1. crystal of WS2 grown at anion share 0.8 and a temperature of 1100 °C, with tantalum doping of 10^20.65 per cm³: our DFT code (r²SCAN) (remark: in holes, at the solubility limit) log10 of the doping limit per cm³ 20.82
2. 10^19.6 cm⁻³ Be-doped CuGaSe2 from growth at 950 °C, Cu share 1 and anion share 1: HSE (33% exact exchange) defect energies with mass action (remark: in holes, at the solubility limit) log10 of the doping limit per cm³ 20.20
3. crystal of GaAs grown at anion share 0.5 and a temperature of 1000 °C, with zinc doping of 10^19.3 per cm³: HSE (33% exact exchange) defect and phase energies in mass action (remark: in holes, at the solubility limit) log10 of the doping limit per cm³ 20.22
4. GaSe, doped with 10^18 cm⁻³ Zn, grown at 600 °C with anion share 1: VASP (PBEsol) (remark: in holes, at the solubility limit) log10 of the doping limit per cm³ 17.36
5. Ge, doped with 10^19.92 cm⁻³ Ga, grown at 700 °C: our DFT code (r²SCAN) (remark: in holes, at the solubility limit) log10 of the doping limit per cm³ 20.82
6. GaAs doped to 10^18.3 cm⁻³ with zinc, grown at 550 °C in 10^−1 bar of hydrogen with the anion chemical potential a fraction 0.4 of the way from the anion-poor to the anion-rich limit, and subsequently annealed at 475 °C: VASP (PBEsol with hybrid band edges) (remark: in holes, at the solubility limit) log10 of the doping limit per cm³ 19.11
7. crystal of ZnTe grown at anion share 0.1 and a temperature of 500 °C, with arsenic doping of 10^17.6 per cm³: VASP (PBEsol with hybrid band edges) (remark: in holes, at the solubility limit) log10 of the doping limit per cm³ 18.14
8. crystal of SnSe grown at anion share 1 and a temperature of 400 °C, with sodium doping of 10^18.8 per cm³: VASP (PBEsol with hybrid band edges) (remark: in holes, at the solubility limit) log10 of the doping limit per cm³ 19.78